Calculated properties

Task: estimate the rigid-ion Morse (force field) result for cubic BaTiO₃ (No. 221) (+2% axial strain in the [111] direction).
Answer: E(ε) − E(0) 4.817 meV atom⁻¹ and uniaxial stress (tension positive) 5.989 GPa

Task: estimate the SCAN result for FeCoB₂ (No. 119).
Answer: magnetic moment per atom 0.46 μ_B/atom